Simulation summary

the reaction 2 Al(C2H5)3(g) + 1/2 [Cu(Me-amd)]2(g) → CuAl2(s) + CH3CHNCH3(g) + 6 C2H4(g) + HCN(g) + 7/2 H2(g) (Me-amd: N,N'-dimethylacetamidinate) was studied in r²SCAN+rVV10//rev-vdW-DF2 (remark: this method missed its lab check, putting depositions too far uphill), where its reaction free energy with each gas at 1 bar (200 °C) equals 0.07 eV.
Within optB88-vdW//rev-vdW-DF2, the reaction 1/2 [RhCl(CO)2]2(g) + 1/4 N2H4(g) → Rh(s) + 2 CO(g) + 1/4 N2(g) + HCl(g) (remark: this method missed its lab check, putting depositions too far uphill) is found to have a reaction free energy with each gas at 1 bar (200 °C) of -0.28 eV.